Crystal, Space group, System, Functional, Remark, Result
CoSbS4, #12, same cell size and shape as CoAsS4, rVV10, -, lowest zone-centre optic mode frequency (negative when imaginary) 116.7 cm^-1
Ge3Si, P3m1, -, DFT (r2SCAN), -, "lowest zone-centre optic mode frequency (negative when imaginary) 55.33 cm^-1; κ_l,avg (300 K) 40.90 W/(m·K); κ_lat ⊥ c at 300 K 46.66 W/(m·K); c-axis κ_lat at 300 K 29.37 W/(m·K); Tr(κ_L)/3 at 300 K with zero isotopic mass variance 45.75 W/(m·K)"
tin(II) oxide (SnO), #31, -, rVV10, -, lowest zone-centre optic mode frequency (negative when imaginary) 93.46 cm^-1
Cd2Zn3Se5, R3m, -, DFT (PBEsol), -, lowest zone-centre optic mode frequency (negative when imaginary) 26.53 cm^-1
Ga2AlPBi2, #119, -, DFT (PBEsol), -, lowest zone-centre optic mode frequency (negative when imaginary) 32.91 cm^-1
Sc2AlN3, #139, uniaxial strain ε = +2.25% along [001], DFT (r2SCAN), doubtful: two programs disagree under PBEsol, lowest zone-centre optic mode frequency (negative when imaginary) 90.94 cm^-1
CdHgSeTe, Pm, +1.6% uniaxial strain along [001], Stillinger-Weber (force field), -, lowest zone-centre optic mode frequency (negative when imaginary) 46.80 cm^-1
nitrogen(IV) oxide (NO2), #2, P = 4 GPa, optPBE-vdW, -, lowest zone-centre optic mode frequency (negative when imaginary) 108.4 cm^-1
MgCu4Tl, #216, -, DFT (PBEsol), -, lowest zone-centre optic mode frequency (negative when imaginary) 90.81 cm^-1
Zn4InGaO7, P63/mmc, +1% uniaxial strain along [1-100], DFT (r2SCAN), -, lowest zone-centre optic mode frequency (negative when imaginary) 24.93 cm^-1; average ε_∞ 4.157; n_∞ (orientational average) 2.039
SrAg2Se2, I4/mmm, -, DFT (PBEsol), -, lowest zone-centre optic mode frequency (negative when imaginary) 47.95 cm^-1
In3BNSb3, #160, -, DFT (PBEsol), -, lowest zone-centre optic mode frequency (negative when imaginary) 23.89 cm^-1
RuCo2Ag, #156, P = 6 GPa, PET-OMat-S (machine-learned potential), -, lowest zone-centre optic mode frequency (negative when imaginary) 68.19 cm^-1
ordered GaP0.4Sb0.6, #119, -, DFT (PBEsol), -, "lowest zone-centre optic mode frequency (negative when imaginary) 44.64 cm^-1; κ_l,avg (300 K) 15.27 W/(m·K); κ_lat ⊥ c at 300 K 17.59 W/(m·K); Tr(κ_L)/3 at 300 K with zero isotopic mass variance 15.58 W/(m·K)"
Ga2SeSTe, #9, -, DFT (PBEsol), -, lowest zone-centre optic mode frequency (negative when imaginary) 43.49 cm^-1
TiNi4Cu, #216, -, DFT (PBEsol), -, lowest zone-centre optic mode frequency (negative when imaginary) 77.86 cm^-1
IrPd, #187, -, HSE12, -, lowest zone-centre optic mode frequency (negative when imaginary) 81.89 cm^-1
ordered Hf0.75Zr0.25, #25, -, DFT (PBEsol), -, lowest zone-centre optic mode frequency (negative when imaginary) 65.60 cm^-1; EPC constant λ 0.446; mean free path of electrons at 300 K 4.500 nm
Zr2AgZn, #123, -, SOGGA, -, lowest zone-centre optic mode frequency (negative when imaginary) 108.1 cm^-1
Gd3CsNa2S6, #12, -, DFT (r2SCAN), -, lowest zone-centre optic mode frequency (negative when imaginary) 62.33 cm^-1
Ta2AlC MAX phase, #194, (11-20)-plane biaxial strain: -1%, hybrid DFT (HSE06), -, lowest zone-centre optic mode frequency (negative when imaginary) 68.19 cm^-1
Ba4AsI5, #12, -, DFT (r2SCAN), -, lowest zone-centre optic mode frequency (negative when imaginary) 18.49 cm^-1
CaLi2S2, #164, -, rev-vdW-DF2, -, lowest zone-centre optic mode frequency (negative when imaginary) 172.0 cm^-1
SrPd2Al3, #191, -, HISS, -, lowest zone-centre optic mode frequency (negative when imaginary) 98.72 cm^-1
AuPdIn2, #6, -, SevenNet-0 (machine-learned potential), doubtful, lowest zone-centre optic mode frequency (negative when imaginary) 31.52 cm^-1
Mn2InC2, #65, -, DFT (PBEsol), not the ground state, lowest zone-centre optic mode frequency (negative when imaginary) -28.25 cm^-1
ordered CdS0.8Te0.2, #160, -, DFT (r2SCAN), -, "lowest zone-centre optic mode frequency (negative when imaginary) 22.46 cm^-1; κ_l,avg (300 K) 4.274 W/(m·K); κ_lat ⊥ c at 300 K 5.082 W/(m·K); Tr(κ_L)/3 at 300 K with zero isotopic mass variance 4.386 W/(m·K)"
GaInAsSb, #156, (11-20)-plane biaxial strain: -0.75%, DFT (PBEsol), -, lowest zone-centre optic mode frequency (negative when imaginary) 25.08 cm^-1
rock-salt gallium mononitride, #225, (111)-plane biaxial strain: -3%, DFT (PBEsol), -, lowest zone-centre optic mode frequency (negative when imaginary) 301.3 cm^-1
TaV3C4, Pm-3m, -, GFN1-xTB (tight binding), -, lowest zone-centre optic mode frequency (negative when imaginary) 156.8 cm^-1
Cs2Cd2SSe2, #12, (100)-plane biaxial strain: +1%, DFT (PBEsol), -, lowest zone-centre optic mode frequency (negative when imaginary) 25.41 cm^-1
YAgTiS4, #74, -, DFT (PBEsol), -, lowest zone-centre optic mode frequency (negative when imaginary) -70.19 cm^-1